{"compound": "vacant N site near the junction of Si3N4 with the (001) surface of Si", "system": "0.1 Å into the Si from interface 1, at a site bonded to 3 Si", "method": "HSE06 hybrid DFT", "remark": "one site in one model; this method missed its lab check", "effective Hubbard correlation energy U of the defect at charge 0 [eV]": 0.44}
{"compound": "gas-phase reaction Ru(C2H5)Cp(CO) + Si(OH)(CH3)(OSiH3)2 → RuH(OSi(CH3)(OSiH3)2)(C2H5)Cp(CO)", "system": "second reactant: a molecular model of a silanol beside a methyl; surface modeled: a low-k organosilicate", "method": "transition-state theory with Eckart tunneling on PBE0-D3(BJ)//ωB97X-D3(BJ)", "remark": "not checked against measurements", "log₁₀ of the rate coefficient in cm³ molecule⁻¹ s⁻¹ at 100 °C in the high-pressure limit": -27.5, "log₁₀ of the rate coefficient in cm³ molecule⁻¹ s⁻¹ at 200 °C in the high-pressure limit": -25.4, "log₁₀ of the rate coefficient in cm³ molecule⁻¹ s⁻¹ at 300 °C in the high-pressure limit": -23.9, "log₁₀ of the rate coefficient in cm³ molecule⁻¹ s⁻¹ at 400 °C in the high-pressure limit": -22.9}
{"compound": "polar orthorhombic (Pca21) Hf0.75Zr0.25O2 with Ba on 3.12% of the cation sites and compensating vacancies on 1.56% of the O sites", "system": "stress-free, one quasi-random Hf23Zr8BaO63 cell", "method": "DFT (PBEsol)", "remark": "not checked against measurements", "mean optical dielectric constant": 5.21}
{"compound": "the aqueous half-reaction [RuO2F(OH)2]⁻ + H2O + 2 H⁺ + 2 e⁻ ⇌ [RuF(OH)4(H2O)]⁻", "method": "PBE0-D3(BJ)/SMD//B3LYP-D4 with no outer waters", "remark": "the same calculation in ωB97M-V/SMD missed its lab check; the method's mean absolute error on like measurements is 0.38 V; a closed shell was kept, though an open one is lower", "standard reduction potential vs. SHE [V]": 0.98}
{"compound": "InGaZnO4 (R3m) with Tl on 11.1% of the Ga sites (1.4×10²¹ cm⁻³)", "system": "crystal with Ga and Zn in separate layers, periodic array of neutral dopants, at the undoped r2SCAN lattice, no spin-orbit coupling", "method": "r2SCAN meta-GGA", "remark": "the same calculation in HSE06 missed its lab check", "calculated doping-induced band gap change between the host-like band edges [eV]": -0.191}
{"compound": "gas-phase reaction Hf(OMe)3(OiPr) → Hf(OH)(OMe)3 + propene", "method": "PBE0-D3(BJ)", "remark": "not checked against measurements", "ΔH‡ (298 K), one step [kJ mol⁻¹]": 260.7, "STS − S_reactants at 298 K and 1 bar, single step [J/(mol K)]": 3}
{"compound": "isolated neutral Cr–Mn atom pair", "system": "lowest electronic state found, spin-unrestricted", "method": "scalar-relativistic r2SCAN", "N↑ − N↓ at 0.6 Å separation": 1, "N↑ − N↓ at 0.7 Å separation": 1, "N↑ − N↓ at 0.8 Å separation": 1, "N↑ − N↓ at 0.9 Å separation": 1, "N↑ − N↓ at 1 Å separation": 1, "N↑ − N↓ at 1.1 Å separation": 1}
{"compound": "InAl7N8", "space_group": "Cm", "system": "P incorporated on the In sublattice, an ordered alloy", "method": "HSE06 hybrid DFT", "remark": "the host's gap may be too narrow", "(2+/0) defect level above the top of the valence band [eV]": 3.95, "(2+/0) defect level below the bottom of the conduction band [eV]": 0.60}
{"compound": "gas-phase ion-pair formation e⁻ + SiMeCl → SiMe⁺ + Cl⁻ + e⁻", "method": "CCSD(T)//ωB97X-D3(BJ)", "remark": "not checked against measurements", "reaction threshold energy from thermochemistry at 0 K [eV]": 7.99}
{"compound": "indium gallium zinc oxide (ZnInGaO4)", "space_group": "R3m", "system": "La incorporated on the Ga sublattice, ordered model, neutral, 1e20 defects/cm³, 300 K, relaxation-time approximation", "method": "PBEsol (partly with r2SCAN force constants) + T-matrix and Boltzmann transport", "remark": "the same calculation in r2SCAN missed its lab check; the real, disordered material conducts heat much less well", "frequency up to which the spectral thermal conductivity integrates to 50% of κ_lat [THz]": 1.3, "phonon mean-free-path threshold below which 50% of heat conduction occurs [nm]": 250}
{"compound": "ZnEt2 adsorbed on hydroxylated monoclinic HfO2(-111), with 2.3 terminal OH and 2.3 bridging OH per nm²", "system": "coverage 0.76 per nm², intact", "method": "RPBE-D3//r2SCAN+rVV10", "remark": "not checked against measurements", "binding energy to the surface (negative if bound) [eV]": -0.89}
{"compound": "hexagonal molybdenum disilicide", "system": "Na in an interstitial position", "method": "HSE06 hybrid DFT", "remark": "an unsure finite-size correction; the carriers may be the host's own; a lower state may be missing; this method missed its lab check", "(1+/0) defect level above the top of the valence band [eV]": 0.22, "(1+/0) defect level below the bottom of the conduction band [eV]": 0.31}
{"compound": "a-InGaZnO (In:Ga:Zn = 2:3:1)", "system": "Ga atom (bonded to 5 O; 2.54 Å from the defect) at interstitial H (charge +1; as a hydroxyl; nearest metals Ga at 2.4 Å, Ga at 2.5 Å, Ga at 2.8 Å, Ga at 2.8 Å and In at 3.2 Å)", "method": "HSE06 on r2SCAN geometries", "remark": "such values missed their lab check; a learned potential made the glass", "C_Q (e²qQ/h) of ⁷¹Ga [MHz]": 6.4}
{"compound": "reaction Rh(acac)(cod)* → Rh(acac)* + cod* on Rh(211) precovered with 11.2 H per nm²", "system": "1.78 nm² cell, acac: acetylacetonate, cod: 1,5-cyclooctadiene", "method": "optB88-vdW//rev-vdW-DF2", "remark": "the same calculation in rev-vdW-DF2 missed its lab check on clean surfaces' barriers; a lower path may have been missed; only an estimate, as no saddle converged", "energy barrier for the surface reaction from the adsorbed initial state [eV]": 0.79, "apparent activation barrier, referenced to the gas-phase reactant [eV]": -1.31}
{"compound": "one B atom filling a monovacancy 0.7 Å beneath the Ru(10-10) surface", "method": "rev-vdW-DF2", "height of the boron atom over the uppermost atoms of the pristine surface [Å]": -0.98, "off-centre displacement of the boron atom [Å]": 0.60, "distance between B and the closest Ru atom [Å]": 2.20, "QTAIM charge of B [e]": -0.13, "greatest distance moved by a host atom [Å]": 0.13}
{"compound": "amorphous SiO2 film surface with an areal OH density of 4.1/nm²", "system": "reaction O-H* + AlMe2(OiPr) → O-AlMe(OiPr)* + CH4 (AlMe2(OiPr) = isopropoxodimethylaluminium) at a full inhibitor layer of acetic acid (bound by AcOH + OH* → C2H3O2* + H2O; 3.4 per nm²), 1.45 nm² cell", "method": "rev-vdW-DF2//r2SCAN+rVV10", "remark": "not checked against measurements; an unconfirmed saddle; one patch of a glass that a learned potential made; the slab has a lower form", "saddle-point energy relative to the isolated reactants [eV]": -0.14, "activation barrier from the adsorbed state [eV]": 1.12, "ETS(inhibited) − ETS(uninhibited), each at its best site [eV]": 0.88}
{"compound": "slab model of the monoclinic Hf0.5Zr0.5O2 (110) surface (P21/c, free-standing, 8 cation layers)", "system": "Hf and Zr in alternate planes, at +3% biaxial strain, bare", "method": "r2SCAN+rVV10", "remark": "not checked against measurements", "interlayer spacing between cation layers 1 and 2 (numbered from the surface, averaged over both faces) [Å]": 1.171, "interlayer spacing between cation layers 2 and 3 (numbered from the surface, averaged over both faces) [Å]": 2.283, "interlayer spacing between cation layers 3 and 4 (numbered from the surface, averaged over both faces) [Å]": 1.352, "interlayer spacing between cation layers 4 and 5 (numbered from the surface, averaged over both faces) [Å]": 2.182}
{"compound": "asymmetric 41.0° grain boundary (1 -11 7)/(3 -3 1) (Σ57) in fluorite CoSi2", "method": "RPBE", "remark": "not checked against measurements", "specific grain boundary energy [J/m²]": 0.99}
{"compound": "reaction Cu(P(CH3)3)(acac)* → Cu(P(CH3)3)* + acac* on Al-terminated θ-CuAl2(001)", "system": "acac: acetylacetonate", "method": "harmonic transition-state theory on optB88-vdW//rev-vdW-DF2", "remark": "the same calculation in rev-vdW-DF2 missed its lab check on barriers; the surface itself rearranges; the barrier may be too low, as DFT didn't follow the whole path", "log10 of the site-normalized backward rate constant in s⁻¹ at unit coverages, 300 °C": 5.6}
{"compound": "gas-phase reaction VEt4 → VEt3 + Et", "method": "PBE0-D3(BJ)", "interatomic distance from vanadium to the carbon atom of the leaving ligand in the reactant [Å]": 2.013, "Σ(Wiberg-Mayer bond orders) to the leaving ligand": 0.86, "relaxed stretching force constant of the bond being broken [N/m]": 190, "q_Bader(LG), reactant (LG = leaving group) [e]": -0.42, "electronic dissociation energy to unrelaxed fragments [kJ mol⁻¹]": 261}
{"compound": "bare W(110)", "system": "HfCl4 adsorbed on a full inhibitor layer of 1-hexene (bound by BuCHCH2 → C6H11* + ½ H2; 3.4 per nm²), 1.48 nm² cell", "method": "transition-state theory on optB88-vdW//r2SCAN+rVV10", "remark": "not checked against measurements; with estimated vibrations", "Arrhenius activation energy of molecular desorption at 250 °C [eV]": 0.55, "common logarithm of k_des in s⁻¹ for the molecularly adsorbed species leaving intact at 150 °C": 9.9, "common logarithm of k_des in s⁻¹ for the molecularly adsorbed species leaving intact at 250 °C": 11.2, "common logarithm of k_des in s⁻¹ for the molecularly adsorbed species leaving intact at 350 °C": 12.0}
{"compound": "ZrO2 (Pca2₁)", "system": "(011) film at -2% biaxial strain, single domain, axis 1 the long one and 3 along the polarization as counted from fluorite", "method": "r2SCAN meta-GGA", "remark": "not checked against measurements", "elastic stiffness constant C44 [GPa]": 86, "elastic stiffness constant C55 [GPa]": 95, "elastic stiffness constant C66 [GPa]": 134}
{"compound": "reaction Ir(acac)(CO)2* → Ir(CH3C(O)CC(CH3)O)(CO)2* + H* on Ir(111) precovered with 7.4 Si per nm²", "system": "1.61 nm² cell, acac: acetylacetonate", "method": "harmonic transition-state theory on r2SCAN+rVV10//rev-vdW-DF2", "remark": "the same calculation in rev-vdW-DF2 missed its lab check on clean surfaces' barriers; may be too fast, as any rise to the separated fragments isn't counted", "log₁₀ of the forward rate constant kf (s⁻¹) at 200 °C": 1.4, "log₁₀ of the forward rate constant kf (s⁻¹) at 300 °C": 3.6, "log₁₀ of the forward rate constant kf (s⁻¹) at 400 °C": 5.2, "log₁₀ of the surface reaction probability per collision from the gas phase at 300 °C": 0.0}
{"compound": "gas-phase dissociative ionization e⁻ + PhOMe → OPh⁺ + CH3 + 2 e⁻", "system": "parent molecule: anisole", "method": "B2GP-PLYP-D3(BJ)//ωB97X-D3(BJ)", "remark": "this method's mean absolute error is over its lab check's limit", "reaction threshold energy from thermochemistry at 0 K [eV]": 11.21}
{"compound": "a-InGaZnO (In:Ga:Zn = 4:2:3)", "system": "O atom (bonded to 2 In and 1 Ga at 1.87 to 2.19 Å), defect-free, quenched sample 1", "method": "LAK on r2SCAN geometries", "remark": "such values missed their lab check; a learned potential made the glass", "electric quadrupole coupling constant C_Q of the O-17 nucleus [MHz]": 4.12}
{"compound": "silicon (100) surface in the 2×1 reconstruction with one hydrogen atom bonded to each dimer atom", "system": "Al atom (bonded to H and 3 Cl) of intact adsorbed AlCl3, coverage 0.85 per nm²", "method": "PBEsol ΔSCF on r2SCAN+rVV10 geometries", "remark": "not checked against measurements", "Al 2p3/2 core-level shift with respect to Al bound to 3 Cl atoms in gaseous AlCl3 [eV]": -2.84}
{"compound": "gas-phase dissociative electron attachment e⁻ + GaMe2(O2CH) → GaMe(O2CH) + CH3⁻", "method": "ωB97M-V//ωB97X-D3(BJ)", "remark": "not checked against measurements", "reaction threshold energy from thermochemistry at 0 K [eV]": 3.29}
{"compound": "one Li atom on free-standing monolayer 1T-PtSe2 with one Pt vacancy", "method": "HSE06+rVV10 on r2SCAN+rVV10 geometries", "remark": "the same calculation in r2SCAN+rVV10 missed its lab check", "saddle-point energy for passing through, measured from the free-atom limit [eV]": -2.14, "energy of the penetration transition state referenced to the adatom on the pristine sheet [eV]": -0.14}
{"compound": "LaNiO3/t-KNbO3 (P4mm)/LaNiO3 (001) junction with LaO-terminated electrodes at zero bias (short circuit)", "system": "17 cation planes thick, ending in NbO2, cubic perovskite LaNiO3 strained to fit the film, abrupt single-domain model", "method": "PBEsol with a finer k-mesh on r2SCAN+rVV10 geometries", "remark": "the same calculation in r2SCAN+rVV10 missed its lab check; sensitive to the k-mesh; carriers spilled into the film in r2SCAN+rVV10, so barriers and fields reflect a pinned band edge, not the interface; rough, as the potential in the film isn't linear; includes any change in the interface's bonding", "ΔΦB for electrons (P away from electrode − P toward electrode) [eV]": 0.12}
{"compound": "first-order saddle point on the gas-phase ligand-exchange pathway from RhCl(PF3)2 + Si2H6 to RhH(PF3)2 + SiH3SiH2Cl", "system": "singlet path", "method": "ωB97X-D3(BJ)", "d(Rh–Cl) of the breaking bond [Å]": 2.35, "Mayer bond order for the Rh-Cl bond being cleaved": 0.58, "d(Si–H) of the breaking bond [Å]": 2.71, "Mayer bond order for the Si-H bond being cleaved": 0.04, "incipient Rh–H bond distance [Å]": 1.59, "Rh–H Mayer bond order (forming bond)": 0.79}
{"compound": "SiC", "space_group": "F-43m", "system": "in tension along [111], other stresses relaxed", "method": "DFT (PBEsol)", "remark": "not checked against measurements", "nominal tensile strain at the stress maximum [%]": 15}
{"compound": "adsorbed WF6 on clean RuAl(110)", "system": "coverage 1.00 per nm², intact", "method": "vdW-DF2", "remark": "partly dissociated, with a bond stretched by over 18%; at best metastable, as a reacted form is lower in r2SCAN+rVV10", "closest bonding distance of adsorbate W to surface Ru [Å]": 2.41}